| Formula | Symmetry | System | Method | Theoretical minimum vertical band gap [eV] |
|---|---|---|---|---|
| CsAcSe2 | P63/mmc | on the lattice of CsAcS2 | DD-r²SCANH | 3.964 |